{"formula": "Ti3NbN4", "sg": "Pm-3m", "xc": "r²SCAN", "average QTAIM atomic volume of Ti [Å3]": 7.9, "average QTAIM atomic volume of Nb [Å3]": 10.3, "average QTAIM atomic volume of N [Å3]": 11.2}
{"formula": "Cr3CoP6Te2O24", "sg": "P1", "xc": "r²SCAN+U", "single-crystal elastic constant C45 [GPa]": -2.0, "single-crystal elastic constant C46 [GPa]": -9.0, "single-crystal elastic constant C56 [GPa]": 0.2}
{"formula": "Co3Sr2O8", "sg": "P-1", "xc": "r²SCAN+U", "spontaneous magnetization [T]": 0.075}
{"formula": "Mn2ZrHf3", "sg": "P4/mmm", "xc": "r²SCAN", "n(Hf 5d) per atom summed over filled states": 3.2, "centre of gravity of the occupied Hf 5d states with respect to the Fermi energy [eV]": -1.64, "n(Zr 4d) per atom summed over filled states": 3.2, "centre of gravity of the occupied Zr 4d states with respect to the Fermi energy [eV]": -1.43, "n(Mn 3d) per atom summed over filled states": 5.6, "centre of gravity of the occupied Mn 3d states with respect to the Fermi energy [eV]": -2.51}
{"formula": "Ir4Sc5La", "sg": "P4/mmm", "xc": "r²SCAN", "perceptual lightness L*": 79, "a* (CIELAB colour)": 1, "b* value": 11, "chroma (C*_ab)": 11}
{"formula": "Re2C", "sg": "P6_3/mmc", "xc": "r²SCAN", "Im ε_inter at ħω = 0.5 eV": 3.1, "Im ε_inter at ħω = 0.75 eV": 4.8, "Im ε_inter at ħω = 1 eV": 7.0, "Im ε_inter at ħω = 1.25 eV": 9.5, "Im ε_inter at ħω = 1.5 eV": 16, "Im ε_inter at ħω = 2 eV": 15}
{"formula": "Ge3F8", "sg": "P21/c", "xc": "r²SCAN+rVV10", "single-crystal elastic constant C11 [GPa]": 40.0, "single-crystal elastic constant C12 [GPa]": 13.8, "single-crystal elastic constant C13 [GPa]": 23.1, "single-crystal elastic constant C22 [GPa]": 69.5, "single-crystal elastic constant C23 [GPa]": 22.2, "single-crystal elastic constant C33 [GPa]": 68.3}
{"formula": "Zn3Ag2", "sg": "C2/m", "xc": "r²SCAN", "density of states at the Fermi level [per eV per atom]": 0.21}
{"formula": "Pd5Mg4Sc", "sg": "P4/mmm", "xc": "r²SCAN", "elastic shear modulus [GPa]": 31.4, "modulus of elasticity in tension [GPa]": 85.7, "Poisson's ratio ν": 0.36, "density [g/cc]": 6.92, "bulk modulus B [GPa]": 106, "universal elastic anisotropy (A_U)": 3.0}
{"formula": "AlZn2Pd6La3", "sg": "P-3m1", "xc": "r²SCAN", "density [g/cc]": 8.09}
{"formula": "C10H15Br2N3Zn", "sg": "P-1", "xc": "r²SCAN+rVV10", "m_e* at 24° from the (100) plane normal [mₑ]": 2.9, "electron effective mass m_e* at 15° to [1−1−1] [mₑ]": 5.3, "electron effective mass m_e* at 9° to [01−1] [mₑ]": 7.6}
{"formula": "Ti3Mn5O16", "sg": "Cm", "xc": "r²SCAN+U", "bulk modulus B [GPa]": 146}